Calculated properties

FeAl$_5$ [Pmma] was studied in r²SCAN, where its ε$_2$^inter(3 eV) equals 30 and its ε$_2$^inter(5 eV) equals 6.5.